Simulation summary

r²SCAN predicts that Si5C in P2/m has a lattice parameter a of 6.275 Å, a b-axis length of 3.574 Å and a unit-cell parameter c of 8.848 Å.
optB86b-vdW gives a neutral Sn vacancy in Ni2SnSb in #187 (32 atoms per supercell) a density of states N(E) averaged over approximately EF ± 0.4 eV of 0.536 states/eV per atom.
r²SCAN+SOC predicts that a (010)-oriented Au3In2Sb surface in #63 (11.1 Å thick film) (remark: doubtful) has a density of states N(E) averaged over approximately EF ± 0.2 eV of 0.448 states/eV per atom.
r²SCAN gives BaVS3 in #20 a net spin moment of 0.2 μB per atom.